Simulation summary

[r2SCAN] Ag2BeSiO4(101) (No. 82) (remark: may be polar): surface energy = 0.89 J/m²
[r2SCAN] Sc2MnNi3 (P63/mmc), (11-22) surface: surface energy = 1.88 J/m²
[r²SCAN+rVV10] sodium mercury selenide (Na4HgSe3) (No. 9), (11-2) surface plane: surface energy = 0.31 J/m²
[r²SCAN+rVV10] ordered Mg0.75Zn0.25Te(102) (No. 121): surface energy = 0.46 J/m²
[r2SCAN] holmium rhodium silicide (Ho2Rh3Si5) (No. 72), (101) surface plane: surface energy = 1.43 J/m²
[r2SCAN] Y-Pt-Ga compound Y4Pt3Ga (No. 6), (20-1) surface plane: surface energy = 1.31 J/m²
[r²SCAN+rVV10] Sb3Te2 (R-3m), (01-18) surface: surface energy = 0.40 J/m²
[r2SCAN] MgFeIr (Imma), (001) surface: surface energy = 1.85 J/m²
[r²SCAN+D4] GeSb2Se4 (R3m), (0001) surface: surface energy = 0.15 J/m²
[r2SCAN] lithium barium antimonide (LiBaSb) (No. 62), (210) surface plane: surface energy = 0.54 J/m²
[PBEsol] La-Pd-Al compound La2Pd4Al3 (No. 64), (021) surface plane: surface energy = 1.27 J/m²
[r2SCAN] magnesium beryllium tin phosphide (MgBe15Sn16P32) (No. 81), (112) surface plane (remark: may be polar): surface energy = 1.04 J/m²
[RPBE] Hg2InBi5 (Cm), (110) surface: surface energy = 0.06 J/m²
[r²SCAN+rVV10] Ag2HgSiSe4(101) (No. 121) (remark: perhaps lowered by a distortion): surface energy = 0.38 J/m²
[r2SCAN] monoclinic argentic oxide(111): surface energy = 0.82 J/m²
[r2SCAN] Ti2ZnGa (P4/mmm), (001) surface: surface energy = 2.23 J/m²
[r²SCAN+rVV10] AgMgInSe3 (Cm), (112) surface: surface energy = 0.53 J/m²
[r2SCAN] silver tin phosphide (Ag4SnP10) (No. 160), (10-17) surface plane (remark: perhaps lowered by a distortion): surface energy = 0.59 J/m²
[r2SCAN] Y-Co-Al compound Y2Co2Al (No. 71), (112) surface plane: surface energy = 1.33 J/m²
[r2SCAN] lithium silicide (Li6Si) (No. 166), (0001) surface plane: surface energy = 0.61 J/m²
[r²SCAN+D4] Bi3SbTe6 (P21/m), (20-3) surface (remark: may be polar): surface energy = 0.23 J/m²
[r²SCAN+rVV10] tantalum molybdenum sulfide (Ta4MoS10) (No. 8), (20-1) surface plane: surface energy = 0.19 J/m²
[r2SCAN] Dy-Cu-Ga compound Dy4Cu3Ga (No. 166), (11-20) surface plane: surface energy = 1.16 J/m²
[r2SCAN] neodymium zinc vanadium oxide (NdZn3V4O12) (No. 204), (100) surface plane: surface energy = 1.34 J/m²
[r²SCAN+rVV10] mercury cadmium zinc telluride (Hg2Cd2ZnTe5) (No. 5), (101) surface plane: surface energy = 0.34 J/m²
[r2SCAN] niobium silicide (Nb2Si) (No. 140), (312) surface plane: surface energy = 2.58 J/m²
[r²SCAN+rVV10] silver indium aluminum selenide (Ag2InAlSe4) (No. 82), (102) surface plane: surface energy = 0.54 J/m²
[PBEsol] niobium cobalt germanide (Nb2Co3Ge) (No. 194), (20-21) surface plane, spin-paired calculation: surface energy = 2.69 J/m²
[r2SCAN] Sm2Sn2O7 (Fd-3m), (211) surface (remark: perhaps lowered by a distortion): surface energy = 1.93 J/m²
[r²SCAN+rVV10] lead(II) zirconate (PbZrO3) (No. 38), (100) surface plane: surface energy = 1.12 J/m²
[r²SCAN+U] Ca2MoO4 (Pbca), (001) surface: surface energy = 0.93 J/m²
[r²SCAN+rVV10] cubic strontium tin oxide(100): surface energy = 1.44 J/m²